First-principles data

r²SCAN-D4//ωB97X-D3(BJ) gives the gas-phase dissociative ionization e⁻ + BH(OiPr) → B(OiPr)⁺ + H + 2 e⁻ (remark: not checked against measurements) a thermochemical threshold Eth(0 K) of 10.86 eV.

transition-state theory on HSE06-D3(BJ)//r²SCAN+rVV10 predicts that the ligand transfer F* + TiCl4 → Cl* + TiFCl3, which hands Cl to a top Ga atom (originally bonded to 3 F and 2 O) on fluorinated (010)-oriented beta-phase Ga2O3, fluorine areal density 11.6×10¹⁴ cm⁻² (surface area of 1.37 nm² per cell) (remark: r2SCAN+rVV10 missed its lab check on barriers; a higher saddle may lie on the way; a lower path may exist; the products lie above the transition state; the saddle may be that of another motion; the surface is metastable, as it has a lower form) has a base-10 logarithm of the forward rate constant in s⁻¹ at 150 °C, with the adsorbed state as the initial state of 7.7, a base-10 logarithm of the forward rate constant in s⁻¹ at 250 °C, with the adsorbed state as the initial state of 8.7 and a base-10 logarithm of the forward rate constant in s⁻¹ at 350 °C, with the adsorbed state as the initial state of 9.3.

RPBE-D3//r²SCAN+rVV10 predicts that 4-methylamino-3-penten-2-one adsorbed on α-cristobalite SiO2(101) with 4.9 single silanols per nm² (coverage 0.61 per nm², intact) (remark: the same calculation in r2SCAN+rVV10 missed its lab check) has an adsorption energy (negative if bound) of -1.10 eV.

optB88-vdW//rev-vdW-DF2 gives atomic fluorine adsorbed as a layer on Ni(111) (in-plane cell area 0.85 nm²) (remark: not checked against measurements) an adlayer formation energy per adsorbate at 1.2/nm², with gas-phase F2 as the reference state of -2.99 eV, an adlayer formation energy per adsorbate at 4.7/nm², with gas-phase F2 as the reference state of -2.98 eV, an adlayer formation energy per adsorbate at 7.1/nm², with gas-phase F2 as the reference state of -2.91 eV, an adlayer formation energy per adsorbate at 9.4/nm², with gas-phase F2 as the reference state of -2.83 eV, an adlayer formation energy per adsorbate at 11.8/nm², with gas-phase F2 as the reference state of -2.72 eV and an adlayer formation energy per adsorbate at 14.2/nm², with gas-phase F2 as the reference state of -2.60 eV.

hybrid DFT (HSE06) gives Ti on Zr's site in monoclinic ZrO2 in P21/c (charge +1, spin 1/2, about C1 symmetry, nucleus: O with 1 Ti at 2.07 Å and 2 Zr at 2.26 to 2.30 Å, with the most spin) (remark: a lower, rearranged state exists) a site-projected net spin of p character (PAW sphere) of 0.676 electrons.

HSE06 on r²SCAN geometries predicts that aluminum-doped SiGe (F-43m) with a dopant concentration of 8.7×10²⁰ atoms/cm³ (3.7% of the germanium replaced) (non-SOC calculation, ordered alloy host at its undoped r2SCAN lattice constants, periodic neutral impurity array) (remark: this method missed its lab check) has a computed band-gap change ΔEg for jellium hole doping of the pure host to the same carrier concentration of -0.012 eV, a m*_opt (undoped host + jellium, same hole concentration) of 0.326 m_e and an unscreened plasma energy Ep of the host crystal with the same hole density compensated by jellium instead of dopant ions of 1.92 eV.

transition-state theory on rev-vdW-DF2//r²SCAN+rVV10 gives the reaction HfCp(NMe2)3 → C11H22HfN3* + H* (by C-H scission; HfCp(NMe2)3 = (cyclopentadienyl)tris(dimethylamido)hafnium) at a full inhibitor layer of methanethiol (bound by MeSH → CH3S* + ½ H2; 8.1 per nm²), less one molecule per cell, on bare W(110) surface (surface cell area 1.48 nm², p = 10 Pa) (remark: not checked against measurements; a product has no bond to the surface, and might desorb; an unconfirmed saddle; the reference layer relaxed to a lower form; with estimated vibrations) a log10 kr (reverse reaction, kr in s⁻¹) at 250 °C of 1.5.

LC-ωPBE-D3(BJ)/SMD//B3LYP-D4 predicts that the aqueous cleavage of the Si-O bond of SiH2(SiH3)-OH (a cluster model of silicon) by F⁻ (3 further explicit waters, etchant at 1 mol/L, associative path) (remark: this method missed its lab check; no saddle was found, so a constrained structure stands in for it) has a ΔG of TS1 for Si-F bond formation at 25 °C with respect to the separate reactants of 50.0 kJ mol⁻¹ and a Gibbs energy of the Si–O cleavage/H-transfer transition state TS2 at 25 °C relative to the reactants at infinite separation of 86.9 kJ mol⁻¹.

r²SCAN+rVV10//rev-vdW-DF2 gives the reaction Mo((CH3)3CN)2(N(CH3)2)(NH)* → Mo((CH3)3CN)2(N(CH3)2)* + NH* on Mo/N-terminated β-Mo2N(001) (remark: the same calculation in rev-vdW-DF2 missed its lab check; the program warned about an electronic state) an activation energy from the adsorbed reactant of 1.15 eV.

r²SCAN-D4/SMD//B3LYP-D4 predicts that Sn-N cleavage by aqueous OH⁻ etchant on surface-oxidized Sn nitride (surface cluster model Sn(OH)3-NHSn(OH)3) (hydrolysis in 1 M etchant with 3 extra explicit solvent waters) (remark: this method missed its lab check; the metal has fewer neighbors than in many solids, so may react far more easily than its film; the metal may hold too few waters; ωB97M-V's barriers on metals are below measured ones; forms with a further bridge, which can be much lower, were left out) has a largest free energy barrier at 25 °C measured from the reactants or any preceding minimum of 54.5 kJ mol⁻¹ and a base-10 logarithm of the per-bond Eyring rate in s⁻¹ at 25 °C and an etchant concentration of 1 mol L⁻¹ of 3.2.

r²SCAN+rVV10 gives one H2O molecule in a-C:H with 36 at.% H (modeled as C96H54) (at one cell's bottleneck, in a ring of 24 C atoms, centred 1.65 Å from the nearest atom of the undisturbed glass, closest contact H to C 1.77 Å, at the transition state) (remark: the glass is a bond-switching model; for the intact gas, which may also react with the glass) a highest harmonic frequency of the guest (host atoms fixed) of 3710 cm-1, a 2nd highest harmonic normal-mode frequency of the gas species with the glass network fixed of 3620 cm-1, an ω_harm of the guest (3rd highest mode, fixed host) of 1630 cm-1, a 4th highest harmonic eigenfrequency of the guest with the glass immobilised of 550 cm-1, a 5th highest harmonic eigenfrequency of the guest with the glass immobilised of 500 cm-1 and a 6th highest harmonic eigenfrequency of the guest with the glass immobilised of 400 cm-1.

ωB97M-V/SMD//B3LYP-D4 gives the aqueous cleavage of the Si-O bond of Si(OH)3-OSO2OH (a cluster model of SiO2 in sulfuric acid) by OH⁻ (1 M etchant, 3 more waters treated explicitly, associative channel) (remark: this method missed its lab check) an electronic energy of the pre-reaction complex with respect to the separated reactants of -213.2 kJ mol⁻¹, an electronic energy of TS1 (Si–O bond formation) relative to the isolated reactants of -184.0 kJ mol⁻¹, an electronic energy change on forming the intermediate adduct from the isolated reactants of -202.8 kJ mol⁻¹, a second-transition-state electronic energy ΔE measured from the isolated reactants (Si–O bond scission accompanied by 2 H transfers) of -183.3 kJ mol⁻¹ and an E_elec(PC) rel. to isolated reactants of -229.1 kJ mol⁻¹.

r²SCAN on r²SCAN+rVV10 geometries predicts that a vacancy of O at the head-to-tail 90° domain wall on (011) in polar orthorhombic (Pca21) HfO2 (a twin that exchanges b and c, by the operation (a,c,b), charge 0, defect at (0.25, 0.75, 0.75) of the non-polar parent's cell, 3-fold O site, one defect per 74 Å² of wall, wall moving with oxygen staying in its cation tetrahedron) (remark: not checked against measurements) has an activation energy for motion of an equal area of pristine domain wall of 0.064 eV.

HISS predicts that fluorine substituting for oxygen in amorphous InGaZnO4 (O site originally coordinated by two Ga (1.86, 1.90 Å), Zn (2.06 Å) and In (2.29 Å), EF at the CBM, referenced to ½F2 and ½O2) (remark: a learned potential made the glass; not checked against measurements; one site in one model; the ion has left its site, so it's more like an interstitial near a neutral vacancy) has a charged-state formation energy (q = -1) of 0.78 eV.

HSE06 on r²SCAN geometries predicts that an O atom (bonded to 1 In and 3 Zn at 1.93 to 2.32 Å) in amorphous 4:2:3 indium-gallium-zinc oxide (pristine structure from quench run 4) (remark: such values missed their lab check; a learned potential made the glass) has a ¹⁷O NMR quadrupolar coupling parameter C_Q of 3.26 MHz.

harmonic transition-state theory on r²SCAN+rVV10//rev-vdW-DF2 predicts that the reaction SiH2CH2CHCH2* → CH2CHCH2* + SiH2* on Si-terminated CoSi2(111) (remark: the same calculation in rev-vdW-DF2 missed its lab check on barriers) has a log10 of the forward rate constant in s⁻¹ at 200 °C of 7.8, a log10 of the forward rate constant in s⁻¹ at 300 °C of 8.9, a log10 of the forward rate constant in s⁻¹ at 400 °C of 9.6 and a log10 of the reverse reaction rate per site in s⁻¹ at unit coverages and 300 °C of 7.4.